Calculated properties

[DFT-r2SCAN] MgHg(SCN)4 (I-4): formation enthalpy = -0.07 eV per atom
[rev-vdW-DF2] Pb2MgSe3 (Imm2): formation enthalpy = -0.76 eV per atom
[DFT-r2SCAN] W2ReB2C2 (P6_3mc): formation enthalpy = -0.23 eV per atom
[r²SCAN+rVV10] K2SiH3F3 (R3m): formation enthalpy = -1.86 eV per atom